Computed values

When substitutional Fe on the Ni site in LaIr$_3$Ni$_2$ (#191) (sublattice concentration 1/12) is calculated with DFT-r2SCAN, the electronic DOS in a window of about ±0.4 eV centered on the Fermi energy is 0.858 states/eV per atom, the spin polarisation in the vicinity of the Fermi level is -0.83 %, the net μ$_{spin}$ per cell is 2.575 Bohr magnetons and the maximum atom-resolved spin moment is 3.065 Bohr magnetons.

When a neutral Ni interstitial in Ni5Ge3 (P63/mcm) (32-atom cell) is calculated with AM05, the electronic DOS in a window of about ±0.4 eV centered on the Fermi energy is 0.471 states/eV per atom.